1. OSb3Te3 (space group P63/m, hexagonal): PBEsol formation energy from the elements -0.3 eV/atom
2. intermetallic MgTi4Ag2Zn (space group R-3m, rhombohedral): PET-OMat-S (machine-learned potential) formation energy from the elements 0.1 eV/atom
3. PoY (space group R-3m, rhombohedral): TM formation energy from the elements -1.0 eV/atom
4. Nb7W6O30 (space group P3): HSE06 formation energy from the elements -2.2 eV/atom
5. scandium bismuth oxide Sc3BiO7 (space group Cmcm, orthorhombic): mBEEF (remark: doubtful: it includes the strain energy of another functional's geometry) formation energy from the elements -2.8 eV/atom
6. intermetallic CaAgBi (space group P63/mmc, hexagonal): AM05 formation energy from the elements -0.5 eV/atom
7. As2Te5 (space group C2/m, monoclinic): r2SCAN+D3(BJ) formation energy from the elements 0.1 eV/atom
8. sodium indium bromide NaIn2Br3 (space group C2/c, monoclinic), C2 atomic arrangement with 56% mixed pairs: LDA (remark: doubtful: it includes the strain energy of another functional's geometry) formation energy from the elements -1.1 eV/atom